[DFT-PBEsol] barium manganate(V) (R3̄m), +1% uniaxial deformation along [0001]: maximum local spin moment = 1.574 μ_B, total energy per atom referenced to zero strain = 0.487 meV/atom, σ_uniaxial (tensile > 0) = 1.150 GPa
[DFT (LDA)] tantalum tungsten selenide (TaWSe₄) (P6̄m2): DOS near E_F (about ±0.2 eV) = 0.441 states/eV per atom
[MACE-MPA-0 (machine-learned potential)] MnFeCo2Ni4 (Pmm2): ΔH_f = -0.07 eV atom⁻¹
[PW91] barium bismuth niobium oxide (Ba₂BiNbO₆) (P4/mmm), pressure: 4 GPa: DOS near E_F (about ±0.2 eV) = 0.115 states/eV per atom